Simulation summary

Q: What does PBEsol give for the band of the bend of SiH bonded to two Si (mixed with the bend of H bonded to two Si; the lower in wavenumber of 2 such; one mode per cell) at the reacting site after the step H* + H* → H2(g) (with both atoms from the first of two neighbouring top atoms that aren't dimerised (SiH-H and SiH-H); each site atom also has an outer H) on Si(001)(2×1)-H (2.4 nm² cell) (remark: the product may have lower forms)?
A: The harmonic vibrational wavenumber ν̃ is 493 cm-1.

Q: What does r2SCAN+rVV10 give for the band of the antisymmetric C-H stretch of CH3 bonded to C (12 modes per cell) at the reacting site after the step O-H* + Mo(NtBu)2(NMe2)2 → O-Mo(NtBu)2(NMe2)* + HNMe2 on α-cristobalite SiO2(101) with 4.9 single silanols per nm² (1.6 nm² cell) (remark: such values missed their lab check in r2SCAN+rVV10; the product may have lower forms)?
A: The intensity-weighted band centre (harmonic) is 3100 cm-1, the fundamental frequency in the Morse oscillator model is 2972 cm-1 and the ω_harm (D in place of H) is 2296 cm-1.

Q: What does r2SCAN give for the Ti_Si–H_i center in beta-Si3N4 (space group P6_3/m, no. 176) (charge -2, Cs symmetry, local vibrational mode: the highest of 7)?
A: The ω_harm is 1734 cm-1, the harmonic vibrational frequency (84-site supercell, single k-point) is 1749 cm-1 and the harmonic vibrational frequency with one ¹⁴N atom 2.12 Å from the defect's H replaced by ¹⁵N is 1733 cm-1.